r2SCAN+D3(BJ) gives KAlSi in P63/mmc, no. 194 a V/N of 27.6 Å³/atom. DFT-PBEsol predicts that AuCu2PS4 in I-42m (remark: doubtful) has a one-third of the trace of the high-frequency dielectric tensor of 12.13 and a mean long-wavelength refractive index of 3.483.